First-principles data

## Mn2Fe2Co(010) slab in Fmmm, 7.9 Å film
GGA-PBEsol results
WF: 5.01 eV